Crystal	Space group	Method	Remark	Mixing energy relative to Zn2PN3 and Zn2SbN3 in the Cmc21 structure [meV/atom]
Zn4SbPN6	Cm	r2SCAN	doubtful: it includes the strain energy of another functional's geometry	18.82